First-principles data

WC [P-6m2], Au migration by the vacancy mechanism, on C's site, paired with a vacancy of C, rich limits set by the pure elements or spontaneous vacancies, ignoring other compounds by RPBE on r2SCAN geometries (remark: the same calculation in r2SCAN missed its lab check; an upper bound; diffusion in real samples may be far faster) -> activation energy of diffusion with equilibrium vacancies, W-rich 4.96 eV, activation energy of diffusion with equilibrium vacancies, C-rich 5.36 eV
amorphous Ga2O3 (a-Ga2O3), O atom (bonded to 3 Ga; 3.26 Å from the defect) at interstitial H (charge +1; as a hydroxyl; nearest metals Ga at 2.4 Å, Ga at 2.5 Å, Ga at 2.7 Å, Ga at 3.0 Å and Ga at 3.5 Å) by r2SCAN (remark: not checked against measurements; a learned potential made the glass; includes a lasting rearrangement of the glass; without the cell's charged background, about 0.2 eV higher per unit of positive charge; with the core hole its sign may differ) -> initial-state oxygen 1s core-electron binding energy minus its mean value in the film without defects 0.48 eV, initial-state ΔBE(O 1s) vs. the same atom without the defect 0.01 eV
Zn2SnO4 (P4122) doped to 1.5×10²¹ cm⁻³ with Ti on the Sn sublattice (12.5% of sites), periodic array of neutral dopants, at the undoped r2SCAN lattice, no spin-orbit coupling by TASK on r2SCAN geometries (remark: not checked against measurements) -> doping-induced shift of the lowest sublevel of the split valence band edge -0.014 eV, SW of the lowest VBM sublevel 70 %, energy of the second-lowest VBM-derived level in the doped crystal relative to the undoped VBM 0.054 eV, spectral weight in the next-to-lowest level arising from valence band edge splitting 22 %
CuAu-I ordered InGaAs2 [P-4m2], pair made of hydrogen in an interstitial position and an arsenic vacancy defect, In and Ga in alternate (001) planes (the real alloy is mostly random), charge +2, C2v symmetry, local vibrational mode: the 2nd highest of 3, a bend or wag of H across its bonds to In and In by HSE06 at r2SCAN's lattice (remark: the structure may be metastable in r2SCAN) -> harmonic wavenumber for a supercell of 64 lattice sites with single-k-point sampling 701 cm⁻¹
N_O point defect close to the interface of amorphous HfO2 on amorphous In2O3, 2.3 Å into the amorphous In2O3 from interface 1 by HISS (remark: one site in one model; a metastable level in HSE06; includes a wider rearrangement of the stack; an unsure charge correction; its depth differs with its charge; the same calculation in HSE06 missed its lab check) -> ε(+7/+6) − E_VBM, a-In2O3 1.72 eV
otherwise H-covered Si(001)-2×1, band of the rock of SiH3 bonded to Ge (2 modes per cell) at the reacting site after the step Si2H6(g) → SiH3* + SiH3* (at neighbouring atoms of two dimers in one row (bare Si and bare Ge)), 2.4 nm² cell by rev-vdW-DF2 (remark: not checked against measurements; the product may have lower forms) -> infrared intensity I⊥ (per cell, field perpendicular to the surface plane) 0.2 km/mol
triniobium aluminide [Pm-3n], freestanding (110) thin film (t = 1.01 nm), 11 atomic layers, both faces Nb-terminated and cut 0.92 Å above the next Al layer, 300 K, current along [001], by projection on atomic spheres by r2SCAN (remark: magnetic here, unlike the bulk, perhaps spuriously; functionals differ widely on its moments; another spin state competes) -> relative contribution of atomic layer 7 from the top (niobium) to the ballistic conductance 12.3 %, relative contribution of atomic layer 8 from the top (niobium) to the ballistic conductance 10.1 %, relative contribution of atomic layer 9 from the top (niobium) to the ballistic conductance 11.8 %, relative contribution of atomic layer 10 from the top (aluminum) to the ballistic conductance 0.8 %, relative contribution of atomic layer 11 from the top (niobium) to the ballistic conductance 14.6 %
complex of one oxygen vacancy and 2 fluorine atoms near the interface of Al2O3 on Si(001), 0.2 Å into the amorphous Al2O3 from interface 1, the upper (001) face of Si against Al2O3 by r2SCAN (remark: one site in one model; not checked against measurements) -> binding energy of 2 F relative to free atoms (positive = bound), in charge state 0 before and after 9.90 eV, Eb relative to 2 isolated F atoms (Eb > 0 if bound), EF at the valence band maximum of Si 9.90 eV, Eb(2 F), free-atom reference, positive if bound, EF = E_VBM + Eg/2 of Si 9.90 eV, dissociation energy into 2 free F atoms, Fermi level at the CBM of Si 9.90 eV
Si36O75H6 model of amorphous SiO2 with a 1:6 OH-to-Si ratio, reaction Si-OH + CH3OH → Si-OCH3 + H2O of one molecule with one Si-OH bond, mean over 3 typical bonds by r2SCAN on r2SCAN+rVV10 geometries (remark: barely checked against measurements; the glass is a bond-switching model; probably about 0.2 eV too low, to judge by coupled cluster on molecules; at some sites a higher saddle may lie on the way) -> E(TS) − E(free molecule) − E(empty glass) 1.39 eV
palladium [Fm-3m], in tension along [100], other stresses relaxed by r2SCAN (remark: a lower, probably false magnetic state was set aside; past the first instability in r2SCAN) -> lateral strain normal to both the tensile axis and [010] at 22.5% elongation -5.7 %, lateral strain normal to both the tensile axis and [010] at 25% elongation -6.0 %, lateral strain normal to both the tensile axis and [010] at 27.5% elongation -6.2 %, lateral strain normal to both the tensile axis and [010] at 30% elongation -6.5 %, lateral strain normal to both the tensile axis and [010] at 32.5% elongation -6.7 %, lateral strain normal to both the tensile axis and [010] at 35% elongation -6.9 %
a Si dangling bond (backed by two O and one Si) with B in place of the Si near the interface of SiO2 on Si(001) (model 2), 0.9 Å into the amorphous SiO2 from interface 1 by HSE06 (remark: one site in one model; the defect moves or rebonds away from this site; not checked against measurements) -> passivation reaction energy (negative if exothermic) exchanging atoms with α-rhombohedral B and Si (Fermi level at mid-gap of Si) 0.44 eV
CoSi2(001)/Pca2_1-Hf0.5Zr0.5O2(001)/CoSi2(001) junction in short circuit with Si termination of both electrodes, 8 cation planes thick, ordered alloy, fluorite-type CoSi2 strained to fit the film, abrupt single-domain model, polarization counted from cubic fluorite, with 1/2 O added and 1/2 H added for each outermost cation at its top interface, polarized away from the top interface by LDA on r2SCAN+rVV10 geometries (remark: not checked against measurements; the electrode is strained by up to 5.1%; an electrode reconstructed; includes any change in the interface's reconstruction) -> energy change from the stoichiometric interface relative to O2 and H2 at 0 K, uncorrected -4.95 eV per OH added